First-principles data

CoHfSc2 (Pnma, no. 62) by DFT (r2SCAN) => real permittivity ε′ at 633 nm 1.6, imaginary permittivity ε″ at 633 nm 22
Mo5PdV6 (Immm, no. 71) by DFT (r2SCAN) => R at λ = 450 nm 58 %, R at λ = 550 nm 61 %, R at λ = 633 nm 65 %, R at λ = 650 nm 65 %
CuIn8Y2 (P4/mmm, no. 123) by DFT (r2SCAN) => ⟨V_Bader⟩(Y) 17.2 Å³, ⟨V_Bader⟩(Cu) 16.1 Å³, ⟨V_Bader⟩(In) 26.2 Å³
EuHgSn (P6_3mc, no. 186) by DFT (r2SCAN) (remark: metallic, and in good metals electrons carry most of the heat) => B/G ratio 1.65, vl 3.03 km/s, transverse elastic wave velocity vt 1.75 km/s, mean acoustic wave velocity 1.95 km/s, Debye temp. 192 K, minimum lattice thermal conductivity κ_min 0.40 W/m·K
BaF6W (C2/m, no. 12) by r2SCAN+U => E_hull 68 meV/atom, density 5.79 g/cm^3
RbLiGeBr4 (P21/m) by r2SCAN+rVV10 shifted to the HSE06 gap => refractive index approximately perpendicular to (001) at a wavelength of 589 nm 1.94, refractive index at 589 nm for light polarized along b 1.97, principal refractive index at 589 nm (7° from a) 2.07
Cl2NbSe2 (P-1, no. 2) by r2SCAN+rVV10 => stiffness coefficient c11 78.9 GPa, stiffness coefficient c12 39.5 GPa, stiffness coefficient c13 9.2 GPa, stiffness coefficient c22 106 GPa, stiffness coefficient c23 9.6 GPa, stiffness coefficient c33 29.0 GPa
FePS (P2_1/c, no. 14) by DFT (r2SCAN) => B/G ratio 1.13, vl 8.56 km/s, transverse elastic wave velocity vt 5.45 km/s, mean acoustic wave velocity 6.00 km/s, Debye temp. 759 K, minimum lattice thermal conductivity κ_min 2.0 W/m·K